Calculated properties

SiO2 on Si(110), Si atom (bonded to 1 O at 1.67 Å and 3 Si at 2.32 to 2.35 Å; 4.1 Å from the defect's centre; 1.0 Å into the Si from the interface) at a Si vacancy (charge 0; 1.0 Å into the Si from the interface) in a stack by HSE06 ΔSCF (remark: atoms' shifts narrowly missed their lab check; one small model of the interface; atoms move off their sites; the frozen core made Si's shifts 12% too large in test molecules; not converged with the cell's size) => core-level Si 2p binding-energy shift (relative to the mean line inside the Si without the defect) 0.65 eV